{"compound": "dissociation of adsorbed NH3 into adsorbed NH2 and H on F-precovered Ir(211) (14.6 F atoms per nm²)", "system": "in-plane cell area 1.09 nm²", "method": "harmonic transition-state theory on RPBE//rev-vdW-DF2", "remark": "the layer rearranges into a lower form than its reference; the layer rearranges into a higher form than its reference, and a lower one may exist; the layer has a lower arrangement that the search missed; the barrier may be too high, as the path starts above the reactants' lowest state; the surface itself rearranges", "log₁₀(k_−1/s⁻¹), reverse step, per site with θ = 1 for each reacting adsorbate, T = 300 °C": 1.2}